{"formula": "bare NiAl(110) surface", "case": "ordered monolayer of the phosphonic acid C6H2F5O3P (R-PO(OH)2 → RPO3H* + ½ H2, R = pentafluorophenyl), 3.46 molecules per nm², 2 per cell", "xc": "optB88-vdW on rev-vdW-DF2 geometries", "remark": "not checked against measurements; noisy by about 0.05 eV", "substrate workfunction (WF) before SAM deposition [eV]": 4.89}